Computed values

| crystal | space group | case | method | remark | result |
|---|---|---|---|---|---|
| amorphous SnO2 | - | reaction Sn-O + NH3 → Sn-NH2 + H-O of one molecule with one Sn-O bond, at one 2.01 Å bond picked for a low transition state, with the attacked Sn bonded to 6 O, and the leaving O to 3 Sn at angles of 132° and 138° to the bond, in the product | r2SCAN+rVV10 | a learned potential made the glass; other bonds change too; the attacked bond doesn't fully break | Bader charge of the attacked Sn 2.58 e; Bader charge of the leaving O -1.29 e; Bader charge of the molecule's N -1.37 e; Bader charge of the transferred H 0.65 e |
| hexagonal WC | P-6m2, #187 | migration of the Os interstitial | r²SCAN | not checked against measurements | migration barrier (within the (001) plane) 0.91 eV; upper bound on the migration barrier (in all three dimensions) 3.76 eV; solution energy at the highest saddle (against bulk Os) 12.92 eV |
| organosilicate glass (SiCOH) with CH2 as a quarter of its bridges (modelled as Si32C16O48H32) | - | reaction Si-C + CH3OH → Si-OCH3 + H-C of one molecule with one Si-C bond, at one 1.88 Å bond picked as typical, with the attacked Si bonded to 2 O and 2 C, and the leaving C to 2 H and 2 Si at angles of 107°, 108° and 118° to the bond, before the molecule comes | r2SCAN+rVV10 | the glass is a bond-switching model | Bader charge of the attacked Si 3.03 e; Bader charge of the leaving C -1.46 e |
| N-vacancy–2H complex near the interface of a Si3N4 overlayer on Si(001) | - | at a depth of 3.7 Å in amorphous Si3N4 from interface 1 | r²SCAN | one site in one model; the defect moves or rebonds away from this site; not checked against measurements | binding energy (positive if bound) relative to 2 separate atoms of interstitial H 4.3 Å into the amorphous Si3N4 (Fermi level at the CBM of Si) 1.52 eV |
| alpha-quartz GeO2 | - | migration of the Pd interstitial, path: the lowest for long-range travel along one line, charge 0 | r²SCAN | a rival form or path lies close; not checked against measurements | migration volume (positive if pressure raises the barrier) 1.3 Å³; slope of the migration barrier with tensile biaxial strain in the (001) plane -14 meV/%; slope of the migration barrier with tensile strain under uniaxial stress along [100] (minimum over orientations) -40 meV/%; slope of the migration barrier with tensile strain under uniaxial stress along [100] (maximum over orientations) 13 meV/% |
| amorphous In-Zn-O with In:Zn = 1:5 | - | Zn atom (bonded to 4 O; 3.02 Å from the defect) at interstitial H (charge -1; as a hydroxyl; nearest metals Zn at 2.4 Å, Zn at 2.6 Å, Zn at 2.7 Å, Zn at 2.9 Å and Zn at 3.0 Å) | HSE06 on r2SCAN geometries | such values missed their lab check; a learned potential made the glass; it may ionize in a larger cell; metals trap two of the electrons, and in HSE06 such forms are almost never as stable as charge +1 | quadrupole coupling C_Q of ⁶⁷Zn 14.2 MHz |
| gaseous ZnEt(NEt2) | - | name: (diethylamido)(ethyl)zinc | G0W0@ωB97X-D3(BJ)//ωB97X-D3(BJ) | not checked against measurements | binding energy of occupied level 20 (counted from the highest, with levels of like energy grouped) 22.8 eV; binding energy of occupied level 21 (counted from the highest, with levels of like energy grouped) 23.6 eV; binding energy of occupied level 22 (counted from the highest, with levels of like energy grouped) 24.4 eV; binding energy of occupied level 23 (counted from the highest, with levels of like energy grouped) 27.0 eV |
| OH-terminated α-cristobalite SiO2(101) with 4.9 single Si-OH groups per nm² | - | band of the Si-O stretch of OH bonded to Si (the lower in wavenumber of 2 such; 2 modes per cell) at the reacting site after the step O-SiMe3* + Sn(NMe2)4 → O-Sn(NMe2)3* + SiMe3(NMe2) (earlier: SiMe3(NMe2) binds at O-H and loses NMe2 as HNMe2), lateral cell size 1.6 nm² | rev-vdW-DF2 | not checked against measurements; the product may have lower forms | infrared intensity (per cell, field normal to the surface) 27 km/mol |
| Rh(hfac)(CO)2 adsorbed on Rh(111) precovered with 4.5 C2H5 per nm² | - | 1.57 nm² cell, hfac: hexafluoroacetylacetonate | RPBE//rev-vdW-DF2 | the same calculation in rev-vdW-DF2 missed its lab check on clean surfaces | adsorption energy (negative if bound) 0.84 eV; change in adsorption energy from the clean surface (positive if weaker) 1.24 eV |
| aqueous Si(OSiH3)(OH)F-OSiH3 + H3PO4 + H3O⁺ reaction (Si–O cleavage, SiO2 cluster model) | - | associative mechanism, 3 additional explicit waters, preformed etchant complex at 1 mol/L | ωB97M-V/C-PCM//B3LYP-D4 | this method missed its lab check | Gibbs energy barrier at 25 °C (largest rise from the reactants or any minimum reached first) 86.4 kJ/mol; log10 of the Eyring rate per bond in s⁻¹ (25 °C, 1 mol/L of preassociated etchant) -2.3 |
| Ti2AlC | P63/mmc | Re migration by the interstitial mechanism | PBEsol on r2SCAN geometries | not checked against measurements | migration barrier (within the (001) plane) 0.76 eV; upper bound on the migration barrier (in all three dimensions) 6.72 eV; solution energy at the highest saddle (against bulk Re) 2.59 eV |
| 4H-SiC | P63mc | interstitial C next to interstitial O, net spin 1 μB at charge -1 and 0 μB at charge -2 | HISS | such barriers missed their lab check, and real ones can be far lower | classical capture barrier from the configuration-coordinate curves (electron capture at charge -1) 0.16 eV; Marcus capture barrier (electron capture at charge -1) 0.08 eV |
| ordered Hf0.5Zr0.5O2 | Pc, #7 | complex formed by a F atom occupying an O lattice site and an Y atom occupying a Hf lattice site (F_O–Y_Hf), polar orthorhombic phase, Hf and Zr in alternate (001) planes, charge -1, spin 1/2, on the O site with 1 Hf and 2 Zr at a mean 2.11 Å, about C1 symmetry, nucleus: O with 2 Zr at 2.03 to 2.22 Å, 1 Hf at 2.11 Å and 1 Y at 3.00 Å, 2.22 Å from the atom with the most spin | r2SCAN on HSE06 geometries | this charge is never the stable one; in a test radical the isotropic part was over 25% off the all-electron value | isotropic ¹⁷O hyperfine coupling a -8.58 MHz; axial ¹⁷O hyperfine coupling b (A∥ = a + 2b) -4.12 MHz |
| the gas-phase dissociative ionization e⁻ + TiF4(NH3) → TiF3(NH3) + F⁺ + 2 e⁻ | - | - | CCSD(T)//ωB97X-D3(BJ) | not checked against measurements; a large triples correction | thermochemical threshold energy at 0 K 22.84 eV |
| bare CoO(100) | - | reaction CoCl2(PMe3)* + 2 H* (on O) → Co vacancy holding 2 H + CoCl2(PMe3)(g) at a top Co atom (originally bonded to 5 O), 1.42 nm² cell | RPBE//r2SCAN+rVV10 | not checked against measurements; a structure isn't fully relaxed; another spin state is close in energy; includes a rearrangement of the surface | desorption energy of the etch product 0.96 eV |
| monoclinic HfO2 | - | complex formed by a Lu atom occupying a Hf lattice site and an Y atom occupying a Hf lattice site (Lu_Hf–Y_Hf), ground-state structure at each charge state q | HSE06 | the pair may not be bound; not checked against measurements | relaxation volume (charge -2, Fermi level at the valence band top) 13.2 Å³; relaxation volume (charge -2, Fermi level at the conduction band bottom) 13.1 Å³; slope of the formation energy with tensile biaxial strain in the (001) plane (charge -2, Fermi level at the valence band top) -284 meV/%; slope of the formation energy with tensile strain under uniaxial stress along [100] (charge -2, Fermi level at the valence band top) -149 meV/% |